DFT results

LDA+SOC run on ZrC (Fm-3m, cubic), on the lattice of TiC finished: D(E) averaged from about 0.2 eV below to about 0.2 eV above EF = 0.125 states/eV per atom
DFT-PBEsol run on WRu2Al (Fm-3m, cubic) finished: D(E) averaged from about 0.2 eV below to about 0.2 eV above EF = 0.973 states/eV per atom, average Fermi velocity = 2.570 10⁵ m/s, Hill-averaged shear modulus GH = 57.62 GPa, E_Hill = 161.7 GPa, c11 = 298.9 GPa, c12 = 267.6 GPa
DFT (LDA) run on γ-MoC (P-6m2, hexagonal), -1.5% uniaxial strain along [11-20] finished: D(E) averaged from about 0.2 eV below to about 0.2 eV above EF = 0.207 states/eV per atom, average Fermi velocity = 5.720 10⁵ m/s
DFT-PBE run on cubic ReO3, at 15 GPa finished: D(E) averaged from about 0.2 eV below to about 0.2 eV above EF = 0.202 states/eV per atom, average Fermi velocity = 9.242 10⁵ m/s
DFT-PBE run on B2 RuAl (Pm-3m) finished: D(E) averaged from about 0.2 eV below to about 0.2 eV above EF = 0.807 states/eV per atom, unscreened plasma energy averaged over polarisation directions = 7.696 eV, orientationally averaged ρλ figure of merit = 5.607 10⁻¹⁶ Ω m²
DFT-PBEsol run on LaRu2Si2 (I4/mmm, tetragonal), on the lattice of LaNi2Si2 finished: D(E) averaged from about 0.2 eV below to about 0.2 eV above EF = 0.469 states/eV per atom, unscreened plasma energy averaged over polarisation directions = 4.851 eV, intraband plasma frequency ωp (E ∥ ab) = 3.826 eV, bare c-axis plasma frequency ωp,c = 6.428 eV, orientationally averaged ρλ figure of merit = 12.79 10⁻¹⁶ Ω m², basal-plane ρλ = 19.91 10⁻¹⁶ Ω m²
DFT-PBEsol run on face-centered cubic Pb finished: D(E) averaged from about 0.2 eV below to about 0.2 eV above EF = 0.489 states/eV per atom, average Fermi velocity = 14.33 10⁵ m/s, Hill-averaged shear modulus GH = 13.27 GPa, E_Hill = 36.44 GPa, c11 = 57.30 GPa, c12 = 43.39 GPa; vs observed: shear modulus = 5.59 GPa (cast), Young's modulus = 16 GPa, C11 = 49.66 GPa (fcc, single crystal, 296 K, adiabatic), C12 = 40.3 GPa (single crystal, 298 K)
DFT-PBE run on bcc V, +0.75% biaxial strain in the (110) plane finished: D(E) averaged from about 0.2 eV below to about 0.2 eV above EF = 1.802 states/eV per atom, average Fermi velocity = 3.868 10⁵ m/s, unscreened plasma energy averaged over polarisation directions = 8.036 eV, orientationally averaged ρλ figure of merit = 3.513 10⁻¹⁶ Ω m², strain energy = 0.769 meV atom⁻¹, direction-averaged in-plane stress σip (positive for tension) = 1.194 GPa; vs observed: unstrained V (Im-3m): plasma energy = 5.29 eV (from infrared Drude fit, optical)